We ran PBEsol on HSE06 geometries on interstitial H (charge -1; 7.4 Å into the Si from the Si/SiO2 interface at the channel's lower face; nearest its centre are H at 0.0 Å, Si at 1.7 Å and Si at 2.4 Å) in a stack of ZrO2/SiO2 gate stack on Si(001) (remark: atoms' shifts narrowly missed their lab check; one small model of the interface) and found that its defect-induced initial-state Si 2p core-level shift for one atom 1.7 Å from the defect center is -0.40 eV, its defect-induced initial-state Si 2p core-level shift for one atom 2.4 Å from the defect center is -0.31 eV, its defect-induced initial-state Si 2p binding-energy shift averaged over 2 atoms 2.5 Å from the defect center is -0.27 eV, its defect-induced initial-state Si 2p core-level shift for one atom 2.6 Å from the defect center is -0.40 eV, its defect-induced initial-state Si 2p binding-energy shift averaged over 2 atoms 2.7 Å from the defect center is -0.34 eV and its defect-induced initial-state Si 2p core-level shift for one atom 2.8 Å from the defect center is -0.22 eV.
When interstitial H (charge +1; 0.1 Å into the amorphous SiO2 from the interface; nearest its centre are H at 0.0 Å, Si at 1.5 Å and O at 2.3 Å) in a stack of SiO2 on Si(110) is calculated with PBEsol on HSE06 geometries (remark: atoms' shifts narrowly missed their lab check; one small model of the interface), the initial-state Si 2p core-level shift (CLS) in binding energy due to the defect for a single atom at 3.5 Å from its centre (lower in value of 2 inequivalent sites there) is 0.36 eV and the initial-state Si 2p core-electron binding energy shift (ΔCEBE) induced by the defect on one atom lying 3.5 Å from its centre, the higher in value of 2 classes at that radius is 0.44 eV.
When a Si dangling bond (backed by two Si and one O) (charge +1; 0.9 Å into the Si from the interface; nearest its centre are Si at 0.0 Å, O at 1.6 Å and Si at 2.3 Å) in a stack of HfO2 on (001) silicon is calculated with PBEsol on HSE06 geometries (remark: atoms' shifts narrowly missed their lab check; one small model of the interface), the defect-induced initial-state Si 2p core-level shift for one atom 0.0 Å from the defect center is 1.30 eV, the defect-induced initial-state O 1s core-level shift for one atom 1.6 Å from the defect center is 0.80 eV, the initial-state Si 2p core-level shift (CLS) in binding energy due to the defect for a single atom at 2.3 Å from its centre (lower in value of 2 inequivalent sites there) is 0.57 eV, the initial-state Si 2p core-electron binding energy shift (ΔCEBE) induced by the defect on one atom lying 2.3 Å from its centre, the higher in value of 2 classes at that radius is 0.65 eV, the defect-induced initial-state Si 2p core-level shift for one atom 3.0 Å from the defect center is 0.36 eV and the defect-induced initial-state Si 2p core-level shift for one atom 3.2 Å from the defect center is 0.49 eV.
When a Ge vacancy (charge -2; 2.1 Å into the Si0.5Ge0.5 from the interface; nearest its centre are Si at 1.1 Å, Si at 2.1 Å and Ge at 2.1 Å) in a stack of pseudomorphic Si0.5Ge0.5 on Si(001) is calculated with PBEsol on HSE06 geometries (remark: atoms' shifts narrowly missed their lab check; one small model of the interface), the defect-induced initial-state Si 2p core-level shift for one atom 1.1 Å from the defect center is 0.40 eV, the defect-induced initial-state Si 2p core-level shift for one atom 2.1 Å from the defect center is -0.41 eV, the defect-induced initial-state Ge 2p binding-energy shift averaged over 2 atoms 2.1 Å from the defect center is -0.67 eV, the defect-induced initial-state Si 2p core-level shift for one atom 3.5 Å from the defect center is -0.31 eV, the defect-induced initial-state Ge 2p binding-energy shift averaged over 2 atoms 3.5 Å from the defect center is -0.65 eV and the defect-induced initial-state Ge 2p core-level shift for one atom 3.6 Å from the defect center is -0.31 eV.
We ran PBEsol on HSE06 geometries on a Si dangling bond (backed by one Ge, one O and one Si) with added F (charge 0; 0.2 Å into the Si0.75Ge0.25 from the Si0.75Ge0.25/SiO2 interface at the channel's upper face; nearest its centre are F at 0.8 Å, Si at 0.8 Å and O at 2.1 Å) in a stack of HfO2/SiO2 on strained Si0.75Ge0.25(001) lattice-matched in plane to Si (remark: atoms' shifts narrowly missed their lab check; one small model of the interface; the alloy is an ordered stand-in) and found that its defect-induced initial-state Si 2p core-level shift for one atom 3.4 Å from the defect center is -0.06 eV, its defect-induced initial-state O 1s core-level shift for one atom 3.5 Å from the defect center is -0.01 eV, its defect-induced initial-state Si 2p core-level shift for one atom 3.6 Å from the defect center is -0.04 eV, its defect-induced initial-state Si 2p core-level shift for one atom 3.7 Å from the defect center is 0.09 eV, its defect-induced initial-state O 1s binding-energy shift averaged over 2 atoms 3.8 Å from the defect center is -0.03 eV and its defect-induced initial-state Si 2p core-level shift for one atom 3.8 Å from the defect center is 0.03 eV.
When an O vacancy with added H and F (charge +2; 0.3 Å into the amorphous InGaZnO4 from the interface; nearest its centre are F at 1.0 Å, Si at 1.4 Å and O at 1.6 Å) in a stack of a-SiO2 on a-InGaZnO4 is calculated with PBEsol on HSE06 geometries (remark: atoms' shifts narrowly missed their lab check; one small model of the interface; includes a wider rearrangement of the stack), the defect-induced initial-state Si 2p core-level shift for one atom 3.8 Å from the defect center is 0.52 eV, the defect-induced initial-state O 1s core-level shift for one atom 3.8 Å from the defect center is 0.71 eV, the defect-induced initial-state O 1s core-level shift for one atom 4.1 Å from the defect center is 0.42 eV, the defect-induced initial-state O 1s core-level shift for one atom 4.5 Å from the defect center is 0.59 eV and the defect-induced initial-state In 3d core-level shift for one atom 4.6 Å from the defect center is 0.51 eV.
When an O vacancy (charge 0; 0.6 Å into the amorphous SiO2 from the interface; nearest its centre are Si at 1.2 Å, Si at 1.3 Å and O at 2.3 Å) in a stack of film of SiO2 on (110) Si0.75Ge0.25 fully strained to Si is calculated with PBEsol on HSE06 geometries (remark: atoms' shifts narrowly missed their lab check; one small model of the interface), the defect-induced initial-state Si 2p core-level shift for one atom 1.2 Å from the defect center is 0.09 eV, the defect-induced initial-state Si 2p core-level shift for one atom 1.3 Å from the defect center is -0.34 eV, the initial-state O 1s core-level shift (CLS) in binding energy due to the defect for a single atom at 2.3 Å from its centre (lower in value of 2 inequivalent sites there) is 0.09 eV, the initial-state O 1s core-electron binding energy shift (ΔCEBE) induced by the defect on one atom lying 2.3 Å from its centre, the higher in value of 2 classes at that radius is 0.16 eV, the defect-induced initial-state O 1s core-level shift for one atom 2.5 Å from the defect center is 0.00 eV and the initial-state Si 2p core-level shift (CLS) in binding energy due to the defect for a single atom at 3.1 Å from its centre (lower in value of 2 inequivalent sites there) is 0.18 eV.
When a Si dangling bond (backed by three Si) (charge -1; 0.2 Å into the Si from the Si/SiO2 interface at the channel's upper face; nearest its centre are Si at 0.0 Å, Si at 2.4 Å and Si at 2.4 Å) in a stack of Hf0.5Zr0.5O2/SiO2 gate stack on Si(001) is calculated with PBEsol on HSE06 geometries (remark: atoms' shifts narrowly missed their lab check; one small model of the interface), the defect-induced initial-state Si 2p core-level shift for one atom 0.0 Å from the defect center is -0.99 eV, the initial-state Si 2p core-level shift (CLS) in binding energy due to the defect for a single atom at 2.4 Å from its centre (lower in value of 2 inequivalent sites there) is -0.53 eV, the defect-induced initial-state Si 2p binding-energy shift averaged over 2 atoms 2.4 Å from the defect center (higher-valued of 2 site types at that distance) is -0.42 eV, the defect-induced initial-state O 1s core-level shift for one atom 3.4 Å from the defect center is -0.45 eV, the defect-induced initial-state Si 2p core-level shift for one atom 3.7 Å from the defect center is -0.37 eV and the defect-induced initial-state Si 2p core-level shift for one atom 3.8 Å from the defect center is -0.37 eV.